Simulation summary

amorphous SiO₂ with 4.1 OH/nm², reaction WF6 → WF5* + F* (opening one of the surface's Si-O bonds), 1.45 nm² slab cell, gas phase at 10 Pa by transition-state theory on ωB97M-V//r2SCAN+rVV10 (remark: r2SCAN+rVV10 missed its lab check on sticking probabilities; one patch of a glass that a learned potential made; the slab has a lower form; with estimated vibrations) → log10 of the rate constant from the adsorbed state in s⁻¹ at 250 °C 3.0
amorphous Si₃N₄ with 4.3×10¹⁴ cm⁻² NH₂ and 4.3×10¹⁴ cm⁻² NH, reaction N-H* + SiH3Cl → N-SiH2Cl* + H2, 1.16 nm² slab cell, gas phase at 10 Pa by transition-state theory on rev-vdW-DF2//r2SCAN+rVV10 (remark: this method missed its lab check on sticking probabilities; its edge-sharing tetrahedra may be unusually reactive; one patch of a glass that a learned potential made; other bonds change too; the slab has a lower form; with estimated vibrations) → log10 of the rate constant from the adsorbed state in s⁻¹ at 250 °C -0.7
Ru(0001), with a quarter layer of O in hcp hollows (2×2), reaction Hf(NEtMe)4 → Hf(NEtMe)3* + NEtMe* (Hf(NEtMe)4 = tetrakis(ethylmethylamido)hafnium), 1.01 nm² cell, gas at 10 Pa by transition-state theory on rev-vdW-DF2//r2SCAN+rVV10 (remark: this method missed its lab check on sticking probabilities; crowded by its periodic images) → log10 of the rate constant from the adsorbed state in s⁻¹ at 250 °C 11.5
amorphous Al₂O₃ with 7.2 OH/nm², reaction C3H9Si* + H2 → C3H10Si + H* at a full inhibitor layer of chlorotrimethylsilane (bound by SiMe3Cl + H* → SiC3H9* + HCl; 2.7 per nm²), 1.11 nm² slab cell, gas phase at 10 Pa by transition-state theory on rev-vdW-DF2//r2SCAN+rVV10 (remark: r2SCAN+rVV10 missed its lab check on layers' densities and losses; one patch of a glass that a learned potential made; the slab has a lower form; with estimated vibrations) → log10 of the rate constant from the adsorbed state in s⁻¹ at 250 °C -11.0